First-principles data

Pd3Pt5 (R-3m); r2SCAN meta-GGA; hydrostatic bulk modulus 235 GPa
Zr2V3Ru (P6_3/mmc); r2SCAN meta-GGA; hydrostatic bulk modulus 161 GPa
La6PdZn2 (P-62m); r2SCAN meta-GGA; hydrostatic bulk modulus 31.8 GPa
Nb3AsP6O24 (R3); r2SCAN meta-GGA; hydrostatic bulk modulus 52.2 GPa
La2Zr2O5Se2 (I4/mmm); r2SCAN meta-GGA; hydrostatic bulk modulus 109 GPa
TaMnRuGe (F-43m); r2SCAN meta-GGA; hydrostatic bulk modulus 256 GPa
MgCoGa2 (P2_1/c); r2SCAN meta-GGA; hydrostatic bulk modulus 98.2 GPa
lead aluminate (PbAl2O4) (Ama2); r2SCAN meta-GGA; hydrostatic bulk modulus 74.3 GPa